## film of Ni$_{2}$Si(101) on SrMg$_{2}$As$_{2}$(0001)
r2SCAN+rVV10 results
remark: this method failed a lab check: work of separation
work of separation per unit area: 1.61 J m⁻²

## P-43m Cu3TaTe4(100) on F-43m GaAs(110)
r2SCAN+rVV10 results
work of separation per unit area: 0.505 J m⁻²
shortest interfacial contact distance: 2.32 Å
interface dipole barrier: 0.234 eV